| Formula | Space group | Theory | Mean separation ⟨d⟩ between antimony and its 20 closest neighbors [Å] |
|---|---|---|---|
| Bi2 O6 Sb1 Y6 | Fmmm | r2SCAN | 3.739 |